| formula | space group | case | functional | remark | result |
|---|---|---|---|---|---|
| Au4Ag3Sn2 | C2/m | - | MS1 | - | calculated band-gap energy 0.00 eV |
| Al₂CS(110) surface | I4̄2d | thickness t = 10.6 Å | DFT-HSE06 | - | VBM depth below vacuum 5.71 eV |
| AlNiPdRh | F4̄3m | Zn atom occupying a Ni lattice site (Zn(Ni)), substitution level 1/8 | r2SCAN+rVV10 | doubtful | total spin moment per cell 7.037 μB |
| Na₂GeO₃ (sodium germanate) | Cm | - | DFT-HSE06 | - | calculated largest gap near E_F 4.914 eV; calculated energy of the lowest unoccupied state relative to the highest occupied state 4.914 eV |
| ZrAuGa | P63mc | (11-20) surface, 8.7 Å film | DFT-PBEsol | - | surface energy per unit area 1.91 J/m² |
| Pb4SnSTe4 | Cm | (010) surface, 6.9 Å film | DFT (LDA) | - | electron affinity 4.35 eV |
| HfN₅Ti₂Zr₂ | Immm | - | OFR2 | - | D(E) averaged from about 0.2 eV below to about 0.2 eV above E_F 0.413 states/eV per atom |
| NiAl₃ (nickel trialuminide) | Pnma | Ga atom occupying a Ni lattice site (Ga(Ni)), substitution level 1/8 | PET-OMat-S (machine-learned potential) | - | energy of substitution 2.33 eV |
| Al₂BaPt₂ | Cmme | - | DFT-PBEsol | - | D(E) averaged from about 0.4 eV below to about 0.4 eV above E_F 0.567 states/eV per atom |
| Sc6Ir5 | Immm | - | MACE-MPA-0 (machine-learned potential) | - | formation energy -0.94 eV atom⁻¹ |
| B2 nickel monoaluminide | - | Sb atom occupying an Al lattice site (Sb(Al)), substitution level 1/16 | r2SCAN+rVV10 | - | D(E) averaged from about 0.4 eV below to about 0.4 eV above E_F 0.398 states/eV per atom |
| In3Al2N4As | R3m | (11-20) surface, 5.3 Å film | DFT-HSE06 | doubtful: it includes the strain energy of another functional's geometry | surface energy per unit area 1.07 J/m² |
| Ge₂SiSn₂ | P1 | neutral Sn interstitial (Snᵢ), pure-element reservoirs, 30-atom supercell | DFT-r2SCAN | doubtful: it includes the strain energy of another functional's geometry | defect formation enthalpy ΔH_f 3.59 eV |
| Br₆Ge₂Pb | C2/m | atomically thin sheet, 3 layers thick | DFT-HSE06 | doubtful | reciprocal of the direction-averaged inverse hole effective mass 1.283 m_e |
| AuCu | Pmma | Cd substituting for Au, 1 in 16 | DFT-r2SCAN | - | energy of substitution 0.04 eV |
| Sc4RhPd2In | R-3m | neutral Pd-on-In antisite, 32-atom cell | DFT-PBEsol | - | D(E) averaged from about 0.4 eV below to about 0.4 eV above E_F 0.664 states/eV per atom |